Q: What does r2SCAN give for orthorhombic Au5Pd6Sn (Immm)?
A: The number of electrons in occupied 4d states per Pd atom is 9.4, the mean energy of the filled palladium 4d states measured from the Fermi level is -2.45 eV, the number of electrons in occupied 5d states per Au atom is 9.7, the mean energy of the filled gold 5d states measured from the Fermi level is -3.98 eV, the number of electrons in occupied 5s states per Sn atom is 1.4 and the mean energy of the filled tin 5s states measured from the Fermi level is -8.18 eV.